Calculated properties

## asymmetric 27.8° grain boundary (2 -8 7)/(-10 4 1) (Σ13) in fcc Ir
DFT-PBEsol results
remark: not checked against measurements
grain boundary formation energy: 1.83 J/m2

## gas-phase dissociative ionization e⁻ + GaMe2(NSi2H6) → GaMe(NSi2H6)⁺ + CH3 + 2 e⁻
CCSD(T)//ωB97X-D3(BJ) results
remark: not checked against measurements
0 K thermochemical threshold energy: 9.54 eV

## bilayer α-In2Se3 with oppositely polarized layers (tetrahedral sides inward) in AcBbA BcCaB registry, 4 GPa pressure applied perpendicular to the layers, first letter is the lowest site, anion sites in capitals
DFT (LDA) results
remark: not checked against measurements; a layer's own planes slip at some shifts, so it may keep its form only by symmetry
vacuum-aligned VBM (upper-side vacuum): -6.555 eV
conduction-band minimum (CBM) measured from the upper-surface vacuum level: -6.035 eV

## Si3H8* → SiH3SiH2* + SiH3* on Si-terminated CoSi2(111)
RPBE//rev-vdW-DF2 results
saddle-point energy with respect to the gaseous reactant: 1.26 eV

## Ti(CH3)Cl3* + H* -> Ti(CH3)Cl2* + HCl* step on the Si-terminated C54-TiSi2(111) slab
harmonic transition-state theory on r²SCAN+rVV10//rev-vdW-DF2 results
remark: the same calculation in rev-vdW-DF2 missed its lab check on barriers
log10 of the forward rate constant in s⁻¹ at 200 °C, per site at unit coverages: -3.3
log10 of the forward rate constant in s⁻¹ at 300 °C, per site at unit coverages: -0.2
log10 of the forward rate constant in s⁻¹ at 400 °C, per site at unit coverages: 1.9

## F⁻-induced scission of the Al–O bond of Al(OH)2(H2O)-OSi(OH)3 (a model cluster for Al silicate) in water, 3 additional explicit waters, etchant concentration 1 mol/L, via initial coordination of the entering group to the metal
DLPNO-CCSD(T)/CBS//B3LYP-D4 plus ωB97M-V/SMD solvation results
remark: this method missed its lab check; includes the metal's uptake of water; the metal may hold too few waters; forms with a further bridge, which can be much lower, were left out
Gibbs free energy of association of the separated reactants into the reactant complex at 25 °C: -7.9 kJ/mol
G(TS1) − G(separated reactants) for Al–F formation at 25 °C: 26.3 kJ/mol
Gibbs free energy of the first intermediate (bond intact, new non-water ligand on the metal) relative to the separated reactants at 25 °C: -53.9 kJ/mol
TS2 free energy vs. free reactants (2 H transfers, 25 °C): 23.5 kJ/mol
Gibbs free energy change at 25 °C from the separated reactants to the second intermediate, with the bond intact and a new non-water ligand on the metal center: -3.2 kJ/mol
G_rel of the product complex (25 °C, reference: infinitely separated reactants): -30.9 kJ/mol

## the gas-phase dissociation W(CO)(NH3) → W(NH3) + CO
PBE0-D3(BJ)//ωB97X-D3(BJ) results
remark: not checked against measurements
D_0: 1.80 eV

## the gas-phase dissociative ionization e⁻ + WOCl4(SMe2) → WOCl4⁺ + Me2S + 2 e⁻
B2GP-PLYP-D3(BJ)//ωB97X-D3(BJ) results
remark: not checked against measurements
0 K thermochemical threshold energy: 11.19 eV

## bare m-WO3(001) surface, ordered monolayer of the thiol C11H24S (R-SH → RS* + H*, R = undecyl, H* on a surface anion)
optB88-vdW on rev-vdW-DF2 geometries results
remark: this kind of calculation missed its lab check; at one density or more, protons moved, so the layer isn't quite the equation's product
surface density that minimises the energy per molecule, of the two values 1.84 and 3.69: 3.69 molecules/nm²

## gas-phase reaction Al(dmap)(CH3)2 → Al(dmap) + C2H6, dmap: 1-dimethylamino-2-propoxide
r²SCAN-D4//PBE0-D3(BJ) results
remark: not checked against measurements
ΔH_298K of reaction: 184.4 kJ/mol

## bare α-Al2O3(0001), etch step *Al + *OH + HF(g) → *Al-F + H2O(g) (HF turning OH into H2O; once the site has reacted with 1 HF), 1.37 nm² cell
r²SCAN+rVV10 results
remark: not checked against measurements; a better way to the gas may need less; a surface atom is also pulled from its site
product desorption energy: 1.39 eV

## Ru(0001), with a quarter layer of O in hcp hollows (2×2), (dimethylamino)trimethylsilane adsorbed, 1.01 nm² cell
r²SCAN+rVV10 results
change in the surface-normal dipole moment per cell on adsorption, positive if its positive end is on the vacuum side: 0.68 e Å
ΔΦ_ads: -1.22 eV
zero-point correction to the adsorption energy, ΔE_ZPE: 0.01 eV
harmonic ΔS of adsorption at 250 °C and 1 bar: -201 J/(mol K)

## HfZrO4 in Pc, vacancy of O next to a vacancy of O, polar orthorhombic phase, Hf and Zr in alternate (001) planes, charge +1, spin 1/2, on the O site with 1 Hf and 2 Zr at a mean 2.11 Å and the O site with 2 Hf and 2 Zr at a mean 2.19 Å, about C1 symmetry, nucleus: O with 2 Zr at 2.11 to 2.24 Å and 2 Hf at 2.20 to 2.24 Å, 4.54 Å from the atom with the most spin
DD-PBE0 on HSE06 geometries results
a_iso(¹⁷O): -8.56 MHz
anisotropic ¹⁷O hyperfine coupling constant b (A∥ = a + 2b): -3.82 MHz
e²qQ/h for ¹⁷O: -0.69 MHz
∫(ρ↑ − ρ↓) dV over the atom's Voronoi cell: 0.055 electrons

## the gas-phase reaction PH2(tBu) + H2O → PH(tBu)(OH) + H2
CCSD(T)//PBE0-D3(BJ) results
remark: not checked against measurements
ΔH_298K for the reaction: 9.6 kJ/mol

## NH2/H-terminated AlN(10-10) (one NH2 on each top-layer Al, one H on each top-layer N), O atom (in C4H10AlO; bonded to C and Al; accepting 2 H bonds from N) of the adsorbed product of the step N-H* + AlMe2(OiPr) → N-AlMe(OiPr)* + CH4, coverage = 1.08/nm2
r²SCAN ΔSCF on r²SCAN+rVV10 geometries results
remark: not checked against measurements; the product may have lower forms
O 1s core-electron binding energy shift (ΔCEBE) from O bonded to both C and Al in an isolated (CH3)2AlOCH(CH3)2 molecule: -1.47 eV
initial-state part of the O 1s shift (relative to O bonded to C and Al in gaseous AlMe2(OiPr)): -0.33 eV
final-state (screening) part of the O 1s shift (relative to O bonded to C and Al in gaseous AlMe2(OiPr)): -1.14 eV

## isolated neutral Ga–Tl atom pair, classical trajectories on the repulsive branch of the lowest potential curve found, at the stated c.m. energy
scalar-relativistic r²SCAN results
remark: not checked against measurements
momentum transfer cross-section σ_mt at a collision energy of 100 eV: 4.83 Å²
momentum transfer cross-section σ_mt at a collision energy of 300 eV: 3.15 Å²
momentum transfer cross-section σ_mt at a collision energy of 1000 eV: 1.77 Å²
momentum transfer cross-section σ_mt at a collision energy of 3000 eV: 0.981 Å²